DFT results

According to RPBE ΔSCF on r2SCAN+rVV10 geometries, a Mo atom (in F4Mo; bonded to 4 F, and to Ta of the surface) of reacted MoF6 (split into F4Mo (on Ta) and 2 × F (on Ta)) on bare θ-TaN(0001), ending in Ta (coverage = 1.12/nm2) (remark: its lab check passed, but had no case like this; the surface is metastable, as it has a lower form; its calibration, in a metal, may not carry over; other products may be lower; less sure for a transition metal in a compound) has a BE(Mo 3d5/2) relative to the Fermi edge with single-line experimental calibration of 229.07 eV.

According to r2SCAN, a Zn atom (bonded to 4 O; to 5 O without the defect; 1.88 Å from the defect) at an O vacancy (charge +2; the missing O was bonded to 2 Ga and 1 Zn; nearest metals Ga at 1.8 Å, Zn at 1.9 Å, Ga at 2.7 Å, Ga at 2.7 Å and Ga at 3.4 Å) in amorphous phase of In-Ga-Zn-O with 2:1:1 cation stoichiometry (remark: not checked against measurements; a learned potential made the glass; without the cell's charged background, about 0.2 eV higher per unit of positive charge; with the core hole its sign may differ) has an initial-state Zn 1s core-level binding energy shift relative to the Zn average in the defect-free film of 0.50 eV and an initial-state ΔBE(Zn 1s) vs. the same atom without the defect of 0.22 eV.

According to r2SCAN+rVV10, the band of the antisymmetric Ir-O stretch of O bonded to C and Ir (mixed with the C-C stretch of CH3 bonded to C; one mode per cell) at the reacting site after the step Si-H* + Ir(acac)3 → Si-Ir(acac)2* + Hacac on Si(100)-(2×1), with one H on each dimer atom (1.2 nm² cell) (remark: the product may have lower forms) has a harmonic wavenumber of 469 cm-1 and a harmonic frequency of the deuterated isotopologue (D replacing H) of 445 cm-1.

At the ωB97M-V/SMD//B3LYP-D4 with 12 explicit outer waters level, aqueous [Sr(C4H4O6)(H2O)6] (dodecahedral, singlet, ligand bound by 2 carboxyl O, protonated at alcohol O ×2; ligand, in any protonation state: L-tartrate) shows an intrinsic atomic orbital charge summed over the explicit outer waters of 0.12 e.

According to HISS + one-dimensional multiphonon theory with HSE06 coupling, Li incorporated on the Zn sublattice adjacent to Li incorporated on the Zn sublattice (LiZn–LiZn) in monoclinic InGaZnO4 (P2/m) (cation-ordered structure, total magnetic moment 1 μB for q = +1 and 0 μB for q = 0) (remark: from an extrapolated curve; such values missed their lab check badly, and real capture can be far faster) has a hole-capture cross section of the 0 charge state at 300 K, direct multiphonon process of 1.8e-16 cm².

According to r2SCAN+rVV10, the ligand transfer F* + SiHCl(CH3)2 → H* + SiFCl(CH3)2, which hands H to a top Si atom (originally bonded to 3 O and 1 F) on amorphous SiO2 surface with an F coverage of 4.1 nm⁻² (surface unit cell of 1.45 nm²) (remark: one patch of a glass that a learned potential made; the surface is metastable, as it has a lower form) has a new H–Si bond length in the product of 1.46 Å.

According to HSE06, a vacant O site near the interface of SiO2 on the (110) surface of Si0.75Ge0.25 strained to Si (0.3 Å from interface 1 in a-SiO2, coordinated by 2 Si) (remark: one site in one model) has a total spin moment in charge state -2 of 0.00 μB and a R_min(Si-Si) across the vacancy (charge -2) of 3.82 Å.

At the HSE06 ΔSCF on r2SCAN+rVV10 geometries level, a Hf atom (bonded to 4 N, and to 2 O of the surface) of intact adsorbed Hf(NEtMe)4 on hydroxyl-covered monoclinic ZrO2(-111) with a bridging OH density of 4.5 × 10¹⁴ cm⁻² (coverage = 0.75/nm2) (remark: not checked against measurements; at best metastable, as a reacted form is lower; a bond of the surface opens; less sure for a transition metal in a compound) shows a Hf 4f7/2 core-level shift with respect to Hf bound to 4 N in gas-phase TEMAH of 0.14 eV.

According to HISS, a twofold-coordinated N with a dangling bond (bonded to two Si) near Si3N4/Al0.25Ga0.75N interfaces on polar Al0.25Ga0.75N faces (4.6 Å from the N-face Al0.25Ga0.75N (000-1) interface (interface 2) into the amorphous Si3N4) (remark: one site in one model; shallow levels aren't counted; the defect moves or rebonds away from this site) has a stable charge state q at E_F = E_V (Al0.25Ga0.75N) of 1 e and a most stable defect charge when the Fermi energy is at the bottom of the Al0.25Ga0.75N conduction band of -1 e.

At the PBEsol level, an ordered alloy with Zn on 1 of 16 Ge sites in Ge (Fd-3m) (neutral Ge15Zn cell of symmetry F-43m, in tension along [111], other stresses relaxed) (remark: not checked against measurements; earlier instabilities weren't tested) shows a theoretical tensile strength, taken at the first true-stress peak of 13.0 GPa, an engineering strain at the peak of the tensile stress–strain curve of 18.8 % and a relative change in ideal tensile strength (ITS) compared with the undoped material of -4.3 %.

According to r2SCAN+rVV10//rev-vdW-DF2, the reaction Ru(acac)3* → Ru(CH3C(O)CHC(CH2)O)(acac)2* + H* on Ru(0001) precovered with 15.7 Si per nm² (1.59 nm² cell, acac: acetylacetonate) (remark: the same calculation in rev-vdW-DF2 missed its lab check on clean surfaces' barriers; the search may have missed a lower arrangement of the layer; it binds differently on the clean surface; the clean surface's cell may differ in width) has a change in transition-state energy from the clean surface, with both energies relative to the gas of 3.09 eV.

According to PBE0-D3(BJ)/SMD//B3LYP-D4, the aqueous oxidation of the Si-Si bond of Si(OH)3-SiH2CH3 (a cluster model of carbon-doped silicon) by peracetic acid (multistep oxidation in 1 M etchant with 3 extra explicit solvent waters) (remark: this method missed its lab check) has a Gibbs free energy of the reactant complex relative to the separated reactants at 25 °C of 18.7 kJ/mol, a Gibbs free energy of the first transition state (Si-O bond formation and H transfer) relative to the separated reactants at 25 °C of 72.4 kJ/mol, a ΔG for forming the first intermediate, an adduct, from the separate reactants at 25 °C of 61.6 kJ/mol, a ΔG(IM2) relative to isolated reactants (adduct, T = 25 °C) of 46.3 kJ/mol, a Gibbs energy of the third transition state relative to the separated reactants (Si-O forming, Si-Si breaking, O-O breaking and H transfer, 25 °C) of 61.2 kJ/mol and a ΔG_PC relative to isolated reactants (T = 25 °C) of -531.1 kJ/mol.